| Crystal | Case | Method | Remark | C_Q(¹⁷O) [MHz] | EFG tensor asymmetry |
|---|---|---|---|---|---|
| a-InGaZnO₄ at a low density of 5.24 g/cm³ | O atom (bonded to 2 In and 1 Ga at 1.84 to 2.19 Å), pristine, quenched model 8 | r²SCAN | such values missed their lab check; a learned potential made the glass | 4.48 | 0.28 |